Calculated properties

tetragonal ScPO$_{4}$ [I-4, no. 82], substitutional Zn on the Sc site (ZnSc), 1 in every 4 substituted by DFT (PBE) → net μ$_{spin}$ per cell 1 μ_B, largest atomic spin magnetic moment 0.087 μ_B